HfO2 in P21/c, baddeleyite structure, axes a < b < c, β = 100°, in compression along [001], other stresses relaxed | r²SCAN (remark: past the first instability in r2SCAN) | min. phonon freq. (20% compressive strain, small-supercell q-points, excl. Γ acoustic modes, imaginary if < 0) -3.70 THz | min. phonon freq. (22% compressive strain, small-supercell q-points, excl. Γ acoustic modes, imaginary if < 0) -8.42 THz
rhombohedral Al2O3 (aluminium oxide) in R-3c, corundum lattice, compressive loading in the [10-10] direction, remaining stresses relaxed to zero | r²SCAN (remark: past the first instability in r2SCAN) | min. phonon freq. (20% compressive strain, small-supercell q-points, excl. Γ acoustic modes, imaginary if < 0) 4.20 THz | min. phonon freq. (22% compressive strain, small-supercell q-points, excl. Γ acoustic modes, imaginary if < 0) 3.06 THz | min. phonon freq. (25% compressive strain, small-supercell q-points, excl. Γ acoustic modes, imaginary if < 0) -3.87 THz
cubic TiN (titanium mononitride) in Fm-3m, constant hydrostatic P = −2 GPa, tension ∥ [100], other σij relaxed, σ and ε referenced to the state under P alone | r²SCAN | lowest vibrational frequency of a small supercell strained 7.5% in tension (rigid translations removed, imaginary shown as negative) -0.62 THz
cubic MgO (magnesia) in Fm-3m, tensile axis ∥ [110], all other σij = 0 | r²SCAN (remark: past the first instability in r2SCAN) | lowest vibrational frequency of a small supercell strained 17.5% in tension (rigid translations removed, imaginary shown as negative) -3.98 THz | lowest vibrational frequency of a small supercell strained 20% in tension (rigid translations removed, imaginary shown as negative) -5.68 THz | lowest vibrational frequency of a small supercell strained 22.5% in tension (rigid translations removed, imaginary shown as negative) -6.81 THz
AlN in P63mc, wurtzite structure, in compression along [2-1-10], other stresses relaxed | r²SCAN | min. phonon freq. (12% compressive strain, small-supercell q-points, excl. Γ acoustic modes, imaginary if < 0) 4.25 THz | min. phonon freq. (14% compressive strain, small-supercell q-points, excl. Γ acoustic modes, imaginary if < 0) 3.93 THz
rhombohedral LiNbO3 (LN) in R3c, LiNbO3 structure, under uniaxial compressive stress along [10-10] | r²SCAN (remark: past the first instability in r2SCAN) | min. phonon freq. (18% compressive strain, small-supercell q-points, excl. Γ acoustic modes, imaginary if < 0) -0.84 THz | min. phonon freq. (20% compressive strain, small-supercell q-points, excl. Γ acoustic modes, imaginary if < 0) -2.24 THz
cubic Si (elemental silicon) in Fd-3m, (111)[11-2] shear loading, all other σij = 0 | r²SCAN | lowest phonon frequency at 28% shear strain (small-supercell wavevectors, translational modes excluded, negative if imaginary) 3.51 THz
hexagonal GaN (gallium(III) nitride) in P63mc, wurtzite-type, stretched along [10-11] with transverse and shear stresses relaxed to zero | r²SCAN | lowest vibrational frequency of a small supercell strained 17.5% in tension (rigid translations removed, imaginary shown as negative) 1.77 THz
monoclinic Ga2O3 (gallia) in C2/m, monoclinic β-gallia structure with a > c > b and β = 104°, sheared along [00-1] on (100), all other stresses zero | r²SCAN | lowest phonon frequency at 21% shear strain (small-supercell wavevectors, translational modes excluded, negative if imaginary) 3.03 THz
tetragonal MoSi2 (moly disilicide) in I4/mmm, C11b-type, [110] compression, transverse and shear stresses relaxed | r²SCAN | min. phonon freq. (10% compressive strain, small-supercell q-points, excl. Γ acoustic modes, imaginary if < 0) 5.12 THz | min. phonon freq. (14% compressive strain, small-supercell q-points, excl. Γ acoustic modes, imaginary if < 0) 1.45 THz
tetragonal WSi2 (tungsten silicide) in I4/mmm, C11b-type, uniaxial deformation normal to the (100) plane, zero transverse strain | r²SCAN | lowest vibrational frequency of a small supercell strained 12% in tension (rigid translations removed, imaginary shown as negative) 1.85 THz | lowest vibrational frequency of a small supercell strained 15% in tension (rigid translations removed, imaginary shown as negative) 0.52 THz
cubic W (wolfram) in Im-3m, tensile axis ∥ [221], all other σij = 0 | r²SCAN | lowest vibrational frequency of a small supercell strained 22.5% in tension (rigid translations removed, imaginary shown as negative) 1.62 THz